formula & space group & system & functional & remark & result & experimental value \\
\hline
rhombohedral Ca2Pd3Ge & R-3m & substitutional Zr impurity at the Ca site (Zr_{Ca}), Zr doping level: 25% & vdW-DF-C09 & - & electronic DOS in a window of about ±0.4 eV centered on the Fermi energy 0.531 states/eV per atom & - \\
trigonal Ga4TeSe2S & P3m1 & substitutional Si impurity at the Ga site (Si_{Ga}) (site 1 of 4), 1/16 substitution & LDA & doubtful: it includes the strain energy of another functional's geometry & substitution energy E_sub 1.29 eV & - \\
tetragonal La4BiSb & I4mm & (100) face, 9.4 Å slab & PET-MAD-S 1.6 (machine-learned potential) & - & surface energy γ 0.84 J m⁻² & - \\
rhombohedral BiInSe2Te & R3m & 2D sheet, 3 monolayers & PBE+D3(BJ) & doubtful & valence band maximum below the vacuum level 5.30 eV & - \\
trigonal ScGe2SbS5 & P3m1 & 2D sheet, 1L & LDA & - & electron band mass 1.44 m_e & - \\
monoclinic Al2InGaTeSe3 & Cm & - & PBE+D3(BJ) & - & formation energy per atom -0.52 eV per atom & - \\
C40 TaSi2 & P6422 & (0001) surface, 6.6 Å film & LDA & - & WF 4.43 eV & TaSi2 (P6222): work function = 4.71 eV (298 K) \\
trigonal LaAl2Pb2 & P-3m1 & (10-11) face, 7.3 Å slab & LDA & - & electronic DOS in a window of about ±0.2 eV centered on the Fermi energy 0.433 states/eV per atom & - \\
rhombohedral calcium cyanamide & R-3m & - & PBE0@PBE & - & calculated Eg^dir 6.373 eV & - \\
orthorhombic PtNiSi2 & Pmc21 & (010) face, 5.9 Å slab & PBE & - & average nearest-neighbor distance 2.323 Å; slab thickness between the outermost nuclei 4.597 Å; minimum nearest-neighbour distance 2.299 Å & - \\
rock-salt scandium phosphide & - & neutral P vacancy (V_{P}), 32-atom host supercell & r²SCAN & - & electronic DOS in a window of about ±0.4 eV centered on the Fermi energy 0.215 states/eV per atom & - \\
tetragonal indium(III) phosphide & I-4m2 & neutral In vacancy (V_{In}), biaxially strained by +2% in the (001) plane, supercell of 32 atoms, indium-rich & optB88-vdW & doubtful: it includes the strain energy of another functional's geometry & formation energy 3.42 eV & - \\